Calculated properties

With PET-OMAD-S (machine-learned potential), we obtain for BaMgSi3 (I-4m2) (remark: doubtful: it relaxed to a cell whose proportions differ from the given one's by over 8%) a shear modulus (Hill average) of 19.64 GPa, a Young's modulus (Hill average) of 52.48 GPa, an elastic constant C11 of 85.84 GPa, an elastic constant C12 of 32.90 GPa, an elastic constant C13 of 42.66 GPa and an elastic constant C33 of 71.41 GPa.
Calculations on Lu2Ru3Pt (R-3m) with SevenNet-0 (machine-learned potential) yield a shear modulus (Hill average) of 29.74 GPa, a Young's modulus (Hill average) of 84.89 GPa, an elastic constant C11 of 242.8 GPa, an elastic constant C12 of 179.9 GPa, an elastic constant C13 of 160.5 GPa and an elastic constant C33 of 267.9 GPa.